Simulation summary

compound, space group, case, functional, remark, E_surf [J m-2]
AsBr2Pb2Rb(11-20) slab, "P-6m2, No. 187", 6.4 Å thin film, r²SCAN+rVV10, -, 0.42
Al2B2N3P(010) slab, "Cm, No. 8", 4.0 Å thin film, PET-MAD-S 1.6 (machine-learned potential), -, 1.26
Cd3S2Se(100) slab, "Imm2, No. 44", 8.4 Å thin film, PET-OMat-S (machine-learned potential), -, 0.31
Sn3C2Ge, P3m1, "(11-20) surface, 7.6 Å film", r2SCAN, -, 0.88
B2NP(11-20) slab, "P3m1, No. 156", 4.3 Å thin film, MACE-MPA-0 (machine-learned potential), -, 0.68
CFKO3Sr(11-20) slab, "P-6m2, No. 187", 13.1 Å thin film, PBE+D3(BJ), doubtful: it includes the strain energy of another functional's geometry, 0.56
Co2NiSi6(001) slab, "Immm, No. 71", 11.2 Å thin film, MACE-MPA-0 (machine-learned potential), -, 1.52
ilmenite potassium metaantimonate(10-11) slab, -, 9.1 Å thin film, r²SCAN+D3(BJ), doubtful: it includes the strain energy of another functional's geometry, 0.89
MoNb(010) slab, "Cmmm, No. 65", 4.6 Å thin film, PBE, -, 2.45
HfNiSi2(100) slab, "Pmn21, No. 31", 3.8 Å thin film, r2SCAN, doubtful: it includes the strain energy of another functional's geometry, 1.56
Al2CTe(11-20) slab, "R3m, No. 160", 3.6 Å thin film, PBEsol, -, 0.56
AlAs4BGa2(11-20) slab, "P3m1, No. 156", 5.8 Å thin film, PBEsol, -, 0.59